Computed values

crystal, symmetry, functional, result
AlH6KNa2, R3, r²SCAN, "electrons per atom (filled shells, K 3p) 6.0; band centre from the valence band top (filled shells, K 3p) -13.25 eV; electrons per atom (filled shells, Al 3p) 2.1; band centre from the valence band top (filled shells, Al 3p) -2.46 eV; electrons per atom (filled shells, H 1s) 1.4; band centre from the valence band top (filled shells, H 1s) -1.68 eV"
Cl6LaSrTl, P-31c, r²SCAN+rVV10, energy above hull 111 meV/atom; cohesive energy 4.25 eV/atom; density 3.49 g/cm³; formation energy with spin-orbit coupling -2.403 eV/atom